DFT results

DFT (PBEsol) run on Pt₂CuIn₄ (11-20) surface (R-3m), 10.7 Å film finished: work function = 4.38 eV
DFT-LDA run on Sr2ZnO2I2 (I4/mmm), sheet, 1 layer (remark: doubtful: it includes the strain energy of another functional's geometry) finished: formation energy = -2.27 eV per atom
DFT (PBEsol) run on Ga4AlN3P2 (C2) finished: bulk modulus = 133 GPa
DFT (r2SCAN) run on InAl₄P₃As₂ (Imm2) finished: formation energy = -0.62 eV per atom